First-principles data

Formula & Space group & Case & Method & Result \\
\hline
tetragonal TiPd4 & I4/m, tetragonal & - & PBEsol & formation energy from the elements -0.49 eV/atom \\
tetragonal AgCd2GaSe4 & I-4, tetragonal & - & r2SCAN & V/N 26.8 Å³/atom \\
tetragonal Ti2Rh & I4/mmm, tetragonal & -3.6% biaxial strain in the (001) plane, other dimensions held & PET-OMAD-S (machine-learned potential) & energy relative to the unstrained structure 46.92 meV atom⁻¹; direction-averaged in-plane stress σip (positive for tension) -15.39 GPa \\
hexagonal VCoSi & P-62m, hexagonal & - & PBEsol & minimum optical phonon frequency ω_min at the Γ point (imaginary modes negative) 101.8 cm^-1 \\
orthorhombic Cu6SnWSe4S4 & Imm2, orthorhombic & +1.6% biaxial strain in the (010) plane & HSE06 & longest W–neighbour distance in the first coordination sphere 2.865 Å; strain component in the direction normal to (010) -1.309 % \\
orthorhombic Rb2Pt3Se4 & Fmmm, orthorhombic & - & vdW-DF-cx & V/N 26.8 Å³/atom \\
Ag2CdSiS4 & Pmn21 & +0.8% biaxial strain in the (010) plane & PBEsol+D3 & energy relative to the unstrained structure 0.640 meV atom⁻¹; direction-averaged in-plane stress σip (positive for tension) 0.600 GPa \\
rocksalt TiN & - & -2% biaxial strain in the (111) plane & PBEsol & minimum optical phonon frequency ω_min at the Γ point (imaginary modes negative) 556.3 cm^-1 \\